Within harmonic transition-state theory on r2SCAN+rVV10//rev-vdW-DF2, the reaction AlCpI* → AlI* + (Cp)* on Al/Ni-terminated NiAl(110) (remark: the same calculation in rev-vdW-DF2 missed its lab check on barriers; the saddle has no imaginary mode on a rigid slab) is found to have a log10 of the rate constant of the forward reaction in s⁻¹ at 200 °C of 6.4, a log10 of the rate constant of the forward reaction in s⁻¹ at 300 °C of 7.3, a log10 of the rate constant of the forward reaction in s⁻¹ at 400 °C of 7.9 and a log10 kb (s⁻¹ per site, unit coverages) at 300 °C of 8.1.
the reaction Ti(N(CH3)2)2* → Ti(N(CH3)2)* + N(CH3)2* on N/Ti-terminated TiN(100) was studied in harmonic transition-state theory on rev-vdW-DF2 (remark: this method missed its lab check on barriers), where its log10 of the rate constant of the forward reaction in s⁻¹ at 200 °C equals -9.1, its log10 of the rate constant of the forward reaction in s⁻¹ at 300 °C equals -5.3, its log10 of the rate constant of the forward reaction in s⁻¹ at 400 °C equals -2.7 and its log10 kb (s⁻¹ per site, unit coverages) at 300 °C equals 8.6.
the reaction Mo((CH3)3CN)2(HN(CH3)2)(NH)* → Mo((CH3)3CN)2(NH)* + HN(CH3)2* on Mo/N-terminated β-Mo2N(001) was studied in harmonic transition-state theory on optB88-vdW//rev-vdW-DF2 (remark: the same calculation in rev-vdW-DF2 missed its lab check on barriers), where its log10 of the rate constant of the forward reaction in s⁻¹ at 200 °C equals 10.3, its log10 of the rate constant of the forward reaction in s⁻¹ at 300 °C equals 10.8, its log10 of the rate constant of the forward reaction in s⁻¹ at 400 °C equals 11.1 and its log10 kb (s⁻¹ per site, unit coverages) at 300 °C equals 3.0.
Within harmonic transition-state theory on rev-vdW-DF2, the reaction TaNI* + H* → TaN* + HI* on N-terminated ε-TaN(10-11) (remark: this method missed its lab check on barriers; only an estimate, as no saddle converged) is found to have a log10(kf/s⁻¹) at 200 °C, per site at unit coverages of -15.9, a log10(kf/s⁻¹) at 300 °C, per site at unit coverages of -11.0, a log10(kf/s⁻¹) at 400 °C, per site at unit coverages of -7.5 and a log10 kb (s⁻¹ per site, unit coverages) at 300 °C of 9.5.
Within harmonic transition-state theory on optB88-vdW//rev-vdW-DF2, the surface reaction Ru(acac)2(ads) → Ru(CH3C(O)CHC(CH2)O)(acac)(ads) + H(ads) on Ru(0001) (acac: acetylacetonate) (remark: the same calculation in rev-vdW-DF2 missed its lab check on barriers) is found to have a log10 of the rate constant of the forward reaction in s⁻¹ at 200 °C of 11.0, a log10 of the rate constant of the forward reaction in s⁻¹ at 300 °C of 11.3, a log10 of the rate constant of the forward reaction in s⁻¹ at 400 °C of 11.6 and a log10 kb (s⁻¹ per site, unit coverages) at 300 °C of 4.7.
Within harmonic transition-state theory on RPBE//rev-vdW-DF2, scission of surface-bound CHCC into surface-bound CH and C2 on the Al termination of θ-CuAl2(001) (remark: the surface itself rearranges) is found to have a log10 of the rate constant of the forward reaction in s⁻¹ at 200 °C of -2.3, a log10 of the rate constant of the forward reaction in s⁻¹ at 300 °C of 0.4 and a log10 of the rate constant of the forward reaction in s⁻¹ at 400 °C of 2.2.
Within harmonic transition-state theory on optB88-vdW//rev-vdW-DF2, the reaction Al(iPr-amd)(CH3)* → Al(CH3)* + iPr-amd* on Cu(111) (iPr-amd: N,N'-diisopropylacetamidinate) (remark: the same calculation in rev-vdW-DF2 missed its lab check on barriers; the saddle has no imaginary mode on a rigid slab) is found to have a log10 of the rate constant of the forward reaction in s⁻¹ at 200 °C of -2.1, a log10 of the rate constant of the forward reaction in s⁻¹ at 300 °C of 0.3, a log10 of the rate constant of the forward reaction in s⁻¹ at 400 °C of 2.1 and a log10 kb (s⁻¹ per site, unit coverages) at 300 °C of 9.9.
scission of surface-bound CHOH into surface-bound CH and OH on W(110) was studied in harmonic transition-state theory on rev-vdW-DF2 (remark: this method missed its lab check on barriers), where its log10 of the rate constant of the forward reaction in s⁻¹ at 200 °C equals 12.8, its log10 of the rate constant of the forward reaction in s⁻¹ at 300 °C equals 12.9, its log10 of the rate constant of the forward reaction in s⁻¹ at 400 °C equals 13.0 and its log10 kb (s⁻¹ per site, unit coverages) at 300 °C equals -6.7.
Within harmonic transition-state theory on r2SCAN+rVV10//rev-vdW-DF2, the reaction CH3CHO* → CH2CHO* + H* on Mo(110) (remark: the same calculation in rev-vdW-DF2 missed its lab check on barriers) is found to have a log10 of the rate constant of the forward reaction in s⁻¹ at 200 °C of 10.2, a log10 of the rate constant of the forward reaction in s⁻¹ at 300 °C of 10.6, a log10 of the rate constant of the forward reaction in s⁻¹ at 400 °C of 10.9, a log10 kb (s⁻¹ per site, unit coverages) at 300 °C of 5.3 and a reactive sticking coefficient at 300 °C (log10) of 0.0.
Within harmonic transition-state theory on rev-vdW-DF2, the reaction Ni(Me-amd)* + H* → Ni* + HMe-amd* on Ni-terminated δ-Ni2Si(100) (axes b < a < c) (HMe-amd: N,N'-dimethylacetamidine, Me-amd: N,N'-dimethylacetamidinate) (remark: this method missed its lab check on barriers; the saddle is only one stage's, and another may be higher; DFT didn't follow the whole path) is found to have a log10(kf/s⁻¹) at 200 °C, per site at unit coverages of 5.1, a log10(kf/s⁻¹) at 300 °C, per site at unit coverages of 6.5, a log10(kf/s⁻¹) at 400 °C, per site at unit coverages of 7.4 and a log10 kb (s⁻¹ per site, unit coverages) at 300 °C of 8.0.
Within harmonic transition-state theory on RPBE//rev-vdW-DF2, H loss from SiH3Cl* to give SiH2Cl* and H* on the Si-terminated (10-11) facet of hexagonal-phase MoSi2 (remark: the saddle is mainly another motion than the bond's breaking; further bonds break past the saddle; the reactant is unbound in this method, so this means little) is found to have a log10 of the rate constant of the forward reaction in s⁻¹ at 200 °C of 8.4, a log10 of the rate constant of the forward reaction in s⁻¹ at 300 °C of 9.0 and a log10 of the rate constant of the forward reaction in s⁻¹ at 400 °C of 9.5.
Within harmonic transition-state theory on r2SCAN+rVV10//rev-vdW-DF2, the reaction CH3OH* → CH3O* + H* on Rh(111) precovered with 9.9 CO per nm² (1.01 nm² cell) (remark: the same calculation in rev-vdW-DF2 missed its lab check on clean surfaces' barriers; the barrier may be too high, as the path starts above the reactants' lowest state; the slab's lower magnetic state isn't used) is found to have a log10 of the rate constant of the forward reaction in s⁻¹ at 200 °C of -0.6, a log10 of the rate constant of the forward reaction in s⁻¹ at 300 °C of 1.8, a log10 of the rate constant of the forward reaction in s⁻¹ at 400 °C of 3.4, a log10 kb (s⁻¹ per site, unit coverages) at 300 °C of 4.0 and a log10 of the reactive sticking coefficient at 300 °C, neglecting site blocking by the layer of -7.2.